Simulation summary

Within r2SCAN+rVV10, C15H15N5O2 (P-1) is found to have an average QTAIM charge of C of 0.13 e, an average QTAIM charge of H of 0.09 e, an average QTAIM charge of O of -0.50 e and an average QTAIM charge of N of -0.44 e.
Within DFT (r2SCAN), SrMgAgIn2 (Imm2) is found to have a shear modulus of 18.1 GPa, a Young's modulus of elasticity of 48.0 GPa, a Poisson's ratio σ of 0.33, a density ρ of 5.66 g/cm³, a B of 46.0 GPa and an A^U of 0.89.
Cr2WV (P4/mmm) was studied in DFT (r2SCAN), where its V local moment equals -1.05 Bohr magnetons, its W local moment equals -0.39 Bohr magnetons and its Cr local moment equals 1.15 Bohr magnetons.
NaSbP2S6 (P2_1) was studied in DFT (r2SCAN), where its 44 component of the elastic stiffness tensor in Voigt notation equals 14.1 GPa, its 55 component of the elastic stiffness tensor in Voigt notation equals 11.6 GPa, its 66 component of the elastic stiffness tensor in Voigt notation equals 11.0 GPa, its 15 component of the elastic stiffness tensor in Voigt notation equals 2.3 GPa, its 25 component of the elastic stiffness tensor in Voigt notation equals 0.3 GPa and its 35 component of the elastic stiffness tensor in Voigt notation equals 2.5 GPa.
Within DFT (r2SCAN), ZnCd3Cs2F12 (R-3m) is found to have a ΔHf of -2.35 eV/atom.
Within DFT (r2SCAN), Ta3GeB2 (P63/mmc) is found to have a principal component of the electric field gradient at the germanium site of -14.2 ×10²¹ V/m², an EFG asymmetry parameter η at the Ge site of 0.00, a Ge quadrupolar coupling constant CQ (absolute value) of 67.2 MHz, a highest NQR transition frequency for Ge of 11.2 MHz, a principal component of the electric field gradient at the boron site of 0.07 ×10²¹ V/m² and an EFG asymmetry parameter η at the B site of 0.00.
Pt2Rh2NiCo4 (C2/m) was studied in DFT (r2SCAN), where its number of electrons in occupied 3d states per Co atom equals 7.6, its cobalt 3d band centre (filled states only, Fermi level at zero) equals -2.97 eV, its number of electrons in occupied 3d states per Ni atom equals 8.8, its nickel 3d band centre (filled states only, Fermi level at zero) equals -2.12 eV, its number of electrons in occupied 4d states per Rh atom equals 8.3 and its rhodium 4d band centre (filled states only, Fermi level at zero) equals -3.06 eV.
Within DFT (r2SCAN), palladium(II) selenate (C2/c) is found to have a Pugh ratio (K/G) of 1.78, a longitudinal elastic wave velocity (vl) of 2.91 km/s, a shear sound velocity of 1.65 km/s, a mean sound velocity vm of 1.83 km/s, a Debye characteristic temperature of 219 K and a minimum lattice contribution to the thermal conductivity of 0.56 W/m-K.